{"compound": "C dangling bond with three Si neighbors and an added F atom near the 4H-SiC(11-20)/SiO2 interface", "system": "depth 0.9 Å in 4H-SiC, interface 1", "method": "hybrid DFT (HSE06)", "remark": "one site in one model; the site was built around H, so may be tight; a lower structure may be missing; not checked against measurements", "binding energy (positive if bound) relative to interstitial F 5.7 Å into the 4H-SiC (Fermi level at the VBM of 4H-SiC) [eV]": 3.70, "binding energy (positive if bound) relative to interstitial F 5.7 Å into the 4H-SiC (Fermi level at mid-gap of 4H-SiC) [eV]": 4.03, "binding energy (positive if bound) relative to interstitial F 5.7 Å into the 4H-SiC (Fermi level at the CBM of 4H-SiC) [eV]": 1.21}